Computed values

When RP-phase Ca<sub>4</sub>Ti<sub>3</sub>O<sub>10</sub> ((001)-oriented film under 0% biaxial strain, space group P21/c, axes of the ideal Ruddlesden-Popper cell with a ≤ b, single domain, 0 K, constant strain) is calculated with PBEsol (remark: the same calculation in r2SCAN+rVV10 missed its lab check; the Ruddlesden-Popper cell can't hold tilts that may lower it), the static relative permittivity ε<sub>r</sub> (lowest principal value) is 35.2, the middle eigenvalue of the static dielectric tensor is 185 and the static dielectric constant ε<sub>s</sub> (largest principal component) is 328.

When perovskite CaTiO<sub>3</sub> with 1 Sc substituting for Ti and 1 H interstitial per 8 formula units (most favorable arrangement found, cell and ions relaxed, space group P1, pseudo-cubic axes with a ≤ b ≤ c, monodomain fixed-strain response at 0 K) is calculated with PBEsol (remark: the same calculation in r2SCAN+rVV10 missed its lab check; the cell is polar, so this may be a frozen ferroelectric's response; r2SCAN+rVV10 overestimates undoped CaTiO3's permittivity), the static relative permittivity ε<sub>r</sub> (lowest principal value) is 50.3, the middle eigenvalue of the static dielectric tensor is 95.7 and the static dielectric constant ε<sub>s</sub> (largest principal component) is 201.

When (La, Sc) co-doped Ruddlesden-Popper Sr<sub>5</sub>Ti<sub>4</sub>O<sub>13</sub> (2 La on Sr sites and 2 Sc on Ti sites per 2 formula units) (lowest-energy arrangement found, stress-free, space group P-1, axes of the ideal Ruddlesden-Popper cell with a ≤ b, single domain at 0 K, clamped strain) is calculated with LDA (remark: the same calculation in r2SCAN+rVV10 missed its lab check), the static relative permittivity ε<sub>r</sub> (lowest principal value) is 29.7, the middle eigenvalue of the static dielectric tensor is 85.0 and the static dielectric constant ε<sub>s</sub> (largest principal component) is 103.